{"compound": "Cl diffusion along the Σ13 symmetric tilt grain boundary of bcc Mo with boundary plane (510) and tilt axis [001]", "method": "r²SCAN", "remark": "this method missed its lab check; may depend on the cell's width", "E_m of the Cl interstitial/interstitialcy along [1-50] [eV]": 3.10}
{"compound": "Cl diffusion along the symmetrical [1-10] tilt boundary (Σ = 3, (112) boundary plane) in face-centred cubic Rh", "method": "r²SCAN", "remark": "this method missed its lab check; may depend on the cell's width", "E_m of the Cl interstitial/interstitialcy along [11-1] [eV]": 2.34}